Computed values

r2SCAN predicts that NiRh2S2 [Ibam, #72] has a density of electronic states at εF of 0.24 per eV per atom.